Simulation summary

At the B2GP-PLYP-D3(BJ)//ωB97X-D3(BJ) level, gaseous Ni(NMe2)⁺ (triplet, cation of: (dimethylamido)nickel) (remark: the singlet is spin-contaminated, so the true gap is probably about twice this) shows a singlet–triplet splitting ΔE$_{ST}$ (singlet minus triplet, no ZPE) of 0.08 eV.

At the HISS + transition-state theory with a kT/h prefactor level, an N vacancy near the interface of Si3N4 on Si(001) (2.1 Å into the amorphous Si3N4 from interface 1, total charge +2, reaction: H in the N vacancy → the vacancy + H on a nearby anion) (remark: one path at one site in one model; more than one step, with one saddle converged; not checked against measurements) shows a log10 k$_f$ (k$_f$ in s⁻¹, ZPE-corrected) at 125 °C of -12.1 and a log10 k$_f$ (k$_f$ in s⁻¹, ZPE-corrected) at 400 °C of -1.7.

According to r²SCAN+rVV10, SiH3 adsorbed on bare Rh(111) (coverage 1.01 per nm², reacted: split into SiH (on Rh) and 2 × H (on Rh), 2 Si-H bonds opened) (remark: this method missed its lab check) has a reactive adsorption energy relative to the gas-phase molecule (negative = exothermic) of -4.91 eV.

According to LC-ωPBE-D3(BJ)/SMD//B3LYP-D4, Si-Sn bond breaking by OH⁻(aq) in SiGeSn modeled as a SiH$_3$-SnH$_3$ cluster (3 additional explicit waters, etchant concentration 1 mol/L, direct mechanism with no adduct formation, alternative to the lowest-energy path located) (remark: this method missed its lab check; a structure keeps a stray imaginary mode) has an overall free-energy barrier ΔG‡ (25 °C, largest climb from the reactants or any earlier minimum) of 62.6 kJ mol⁻¹.